{"formula": "monoclinic VSnPtS₆", "sg": "#8", "case": "two-dimensional crystal, 1-layer", "xc": "rVV10", "magnetization M [μB/atom]": 0.11}